CuMnTeSe (space group R3m) by r2SCAN+rVV10 -> Vzz(Cu) -3.08 ×10²¹ V/m², asymmetry parameter η of the Cu EFG tensor 0.04, Cu NQCC (absolute value) 16.4 MHz, highest zero-field quadrupole resonance frequency of the Cu nuclei 8.20 MHz, Vzz(Mn) 1.44 ×10²¹ V/m², asymmetry parameter η of the Mn EFG tensor 0.08
Ca2Ni4ZnSb3 (space group P-4m2) by r2SCAN -> plasma energy 4.06 eV, Fermi-surface rms average of vF 4.77 ×10⁵ m/s, λ × ρ0 14.9 ×10⁻¹⁶ Ω m², lowest Drude plasma frequency 3.26 eV, maximum plasma frequency 4.41 eV, resistivity × MFP along the best axis 12.6 ×10⁻¹⁶ Ω m²
Ti5CrCo6 (space group Cmmm) by r2SCAN -> Js 0.58 T, electron spin polarisation at εF 63 %
K2CeEr2S6 (space group C2/m) by r2SCAN+rVV10 -> Er–S nearest-neighbor distance 2.71 Å, Ce–S nearest-neighbor distance 2.72 Å, K–S nearest-neighbor distance 3.18 Å
CrMoS4 (chromium molybdenum sulfide) (space group #187) by r2SCAN+rVV10 -> Cr 3d partial density of states at the Fermi level per eV per Cr atom 0.21, Mo 4d partial density of states at the Fermi level per eV per Mo atom 0.028, S 3p partial density of states at the Fermi level per eV per S atom 0.034
intermetallic MgTiRh (space group #129) by r2SCAN -> reflectance at 450 nm 57 %, reflectance at 550 nm 59 %, reflectance at 633 nm 63 %, reflectance at 650 nm 62 %
Ti2Ni2Cu2InGa (space group #115) by r2SCAN -> Cu NQCC (absolute value) 4.61 MHz, highest zero-field quadrupole resonance frequency of the Cu nuclei 2.51 MHz, Vzz(In) 0.05 ×10²¹ V/m², asymmetry parameter η of the In EFG tensor 0.00, In NQCC (absolute value) 0.973 MHz, highest zero-field quadrupole resonance frequency of the In nuclei 0.162 MHz
Rb3K4LiI8 (rubidium potassium lithium iodide) (space group #166) by r2SCAN+rVV10 -> atomic volume 43.3 A^3/atom